Computed values

At the PET-OMat-S+D3(BJ) (machine-learned potential) level, a BeCdO$_{2}$(110) slab in I$\bar{4}$2d (8.2-Å-thick slab) shows a specific surface energy of 1.3 J m⁻².
At the HSE06 level, KGaTe$_{2}$ in I$\bar{4}$2d (remark: doubtful: the cell is unstable against strain in DFT) shows a second-order elastic constant C$_{11}$ of 46.74 GPa, a second-order elastic constant C$_{12}$ of 17.59 GPa, a second-order elastic constant C$_{13}$ of 14.97 GPa, a second-order elastic constant C$_{33}$ of 16.19 GPa and a second-order elastic constant C$_{44}$ of 10.05 GPa.
According to r²SCAN, cadmium on the molybdenum site (site 2 of 2) in Zn$_{3}$Mo$_{2}$O$_{9}$ in P2$_{1}$/m (on 1 of 4 sublattice sites) has a substitution energy of 11.4 eV.
According to PBEsol, a neutral Br vacancy (site 2 of 2) in Fr4AuBr3 in Cmmm (32-atom cell) has a total spin magnetic moment of the cell of 1 Bohr magnetons and a largest local magnetic moment (spin contribution) of 0.021 Bohr magnetons.
According to PBEsol, Cu$_{11}$Ga$_{3}$ in Pm has a D(E) averaged from about 0.4 eV below to about 0.4 eV above E$_{F}$ of 0.298 states/eV per atom.
At the HSE06 level, SrAl$_{2}$Se$_{4}$ in Cccm shows a computed widest band gap in the vicinity of the Fermi level of 4.071 eV and a computed ε(lowest unoccupied) − ε(highest occupied) of 4.071 eV.
At the HSE06 level, Ba2PdCu3Sb4 in P-4m2 (remark: doubtful) shows a D(E) averaged from about 0.4 eV below to about 0.4 eV above E$_{F}$ of 0.312 states/eV per atom.
According to MACE-MPA-0+D3(BJ) (machine-learned potential), cubic antiperovskite Ca$_{3}$GeO has a G$_{H}$ of 48.01 GPa, an E$_{VRH}$ of 113.8 GPa, a second-order elastic constant C$_{11}$ of 118.6 GPa, a second-order elastic constant C$_{12}$ of 30.96 GPa, a second-order elastic constant C$_{44}$ of 51.02 GPa and a Poisson's ratio from the Hill-averaged bulk and shear moduli of 0.185.
At the PBEsol level, Ge substituting for Bi (site 1 of 2) in Sr2Bi2O5 in Pnma (1 in 8) shows a total spin magnetic moment of the cell of 1 Bohr magnetons and a largest local magnetic moment (spin contribution) of 0.123 Bohr magnetons.
According to r²SCAN, germanium on the indium site in Y$_{4}$Ru$_{3}$In in P4/mmm (on 1 of 4 sublattice sites) has a substitution energy of -0.4 eV.
According to r2SCAN+SOC, a Mg$_{5}$Rh$_{6}$Cu(001) slab in Immm (13.0-Å-thick slab) has an electron work function of 4.2 eV.
At the HSE06 level, a neutral Li-on-Ru antisite in LiSc2RuO6 in P21/c (40-atom cell) (remark: not the ground state) shows a computed widest band gap in the vicinity of the Fermi level of 0.553 eV, a computed ε(lowest unoccupied) − ε(highest occupied) of 0.553 eV, a total spin magnetic moment of the cell of 5 Bohr magnetons and a largest local magnetic moment (spin contribution) of 1.243 Bohr magnetons.
At the HISS level, a Sr$_{3}$BeN$_{2}$O(110) slab in P4/mmm (10.6-Å-thick slab) shows an E$_{vac}$ − E$_{VBM}$ of 3.5 eV.
At the HSE06 level, indium on the aluminum site (next to 8 Al and 4 Nb) in Ti$_{2}$NbAl$_{5}$ in I4/mmm (on 1 of 25 sublattice sites) shows a D(E) averaged from about 0.4 eV below to about 0.4 eV above E$_{F}$ of 0.417 states/eV per atom.
At the r2SCAN+rVV10 level, the (100) surface of Ti6CoCu in I4/mmm (6.3 Å film) shows a specific surface energy of 2.2 J m⁻².
At the LDA level, Zr$_{6}$Ru$_{2}$Li$_{3}$Zn in I4mm (remark: doubtful: it includes the strain energy of another functional's geometry) shows a ΔH$_{f}$ of -0.1 eV/atom.
According to r²SCAN, a sheet of AuCoF6 in P-1 (2 layers) has a conduction band minimum below the vacuum level of 7.3 eV.
According to PBEsol, the (10-10) surface of Sc4Au3Sn in R-3m (6.9 Å film) has a specific surface energy of 1.3 J m⁻².
According to OFR2, F substituting for O (5-fold site) in RbLiCrO4 in P63 (1 in 24) has a total spin magnetic moment of the cell of 1 Bohr magnetons and a largest local magnetic moment (spin contribution) of 0.855 Bohr magnetons.
At the PET-OMAD-S (machine-learned potential) level, the (10-10) surface of LaIr in P63/mmc (15.4 Å film) shows a specific surface energy of 1.0 J m⁻².
At the TM level, a neutral vacancy on the silicon sublattice (next to 8 Mo, 1 Nb and 1 V) in NbVMo$_{8}$Si$_{6}$ in C2 (pure-element reservoirs, 32-atom supercell) (remark: doubtful: it includes the strain energy of another functional's geometry) shows an E$_{form}$ of 3.9 eV.
According to r²SCAN, zinc on the indium site in In$_{2}$MnZr$_{2}$S$_{6}$ in C2/m (on 1 of 6 sublattice sites) (remark: not the ground state) has a total spin magnetic moment of the cell of 14.01 Bohr magnetons and a largest local magnetic moment (spin contribution) of 4.429 Bohr magnetons.
According to HSE12s+SOC, a LaCu$_{2}$InO$_{4}$(11$\bar{2}$0) slab in P$\bar{3}$m1 (9.0-Å-thick slab) has a computed bandgap energy of 1.9 eV.
At the HSE06+D3(BJ) level, aluminum on the gallium site (next to 1 Ga and 3 Se) in InGa$_{3}$Se$_{2}$S$_{2}$ in P$\bar{3}$m1 (on 1 of 18 sublattice sites) shows a computed widest band gap in the vicinity of the Fermi level of 1.885 eV and a computed ε(lowest unoccupied) − ε(highest occupied) of 1.885 eV.